Simulation summary

Calculations on YTe<sub>3</sub> (yttrium tritelluride) (No. 63) with r2SCAN+rVV10 yield a G of 25 GPa and a tensile modulus of 63 GPa.